DFT results

crystal & space group & functional & electrons per atom (filled shells, Sb 5s) & band centre from the Fermi level (filled shells, Sb 5s) [eV] & electrons per atom (filled shells, Sb 5p) & band centre from the Fermi level (filled shells, Sb 5p) [eV] & electrons per atom (filled shells, As 4s) & band centre from the Fermi level (filled shells, As 4s) [eV] \\
\hline
Pd$_7$Bi$_2$SbAs$_2$ & I4/mmm, #139 & r²SCAN & 1.6 & -10.05 & 3.2 & -4.77 & 1.7 & -11.65 \\